DFT results

When Ga₄CuCo₃ (P4/mmm) is calculated with DFT-r2SCAN (remark: metallic, and in good metals electrons carry most of the heat), the bulk/shear modulus ratio is 2.30, the longitudinal sound velocity vL is 5.40 km s⁻¹, the S-wave velocity VS is 2.83 km s⁻¹, the Debye velocity is 3.17 km s⁻¹, the θD is 412 K and the minimum lattice contribution to the thermal conductivity is 1.2 W/mK.